First-principles data

[MACE-MPA-0 (machine-learned potential)] CdZnTe2 [P3m1], -3% [11-20] uniaxial strain, lateral dimensions fixed: E(ε) − E(0) = 5.928 meV/atom, axial stress under uniaxial loading (tensile positive) = -1.950 GPa
[r²SCAN] Zr6NiZn [Pm-3] (remark: doubtful: it includes the strain energy of another functional's geometry): heat of formation = -0.1 eV per atom